r2SCAN+U run on Mn2SnO4 in Cmmm finished: formation energy = -1.9 eV per atom